Simulation summary

compound  symmetry  method  remark  E_form [eV per atom]
orthorhombic SnNiLaGe  Cmcm  DFT (LDA)  doubtful: it includes the strain energy of another functional's geometry  -0.76